(0001)-oriented β-Si3N4 covered by NH2 and NH species at respective areal densities of 6.0 and 6.0 per nm², etch step (*N)2(*NH)Si(OCH3) + H2O(g) → (*N)2(*NH)Si(OH) + CH3OH(g) (H2O replacing OCH3), simulation cell of 1.50 nm² | r²SCAN+rVV10 | Si-O distance at the transition state (a bond that the reaction forms): 1.96 Å | O-H distance at the transition state (a bond that the reaction forms): 1.17 Å | oxygen–hydrogen separation in the transition state for the bond that breaks: 1.19 Å | silicon–oxygen separation in the transition state for the bond that breaks: 2.15 Å | lower limit for the imaginary reaction-coordinate frequency of the activated complex: 443 cm^-1
bare α-Al2O3(0001), reaction SiH2Cl2 → SiH2Cl* + Cl* (dissociative adsorption), 1.37 nm² cell | r²SCAN+rVV10 | TS bond length of the new Si-O bond: 2.12 Å | TS bond length of the new Cl-Al bond: 2.28 Å | saddle-point distance R(Si···Cl) of the bond broken in the reaction: 2.19 Å